Simulation summary

According to LAK on r²SCAN geometries, an O atom (bonded to 1 In and 2 Ga; 2.20 Å from the defect) at an O vacancy (charge 0; the missing O was bonded to 2 In and 1 Ga; nearest metals In at 1.7 Å, In at 1.8 Å, Ga at 2.4 Å, Ga at 3.5 Å and In at 3.7 Å) in amorphous phase of InGaZnO4 (270 K/ps quench) (remark: such values missed their lab check; a learned potential made the glass; includes a lasting rearrangement of the glass) has a quadrupole coupling C_Q of ¹⁷O of 5.15 MHz.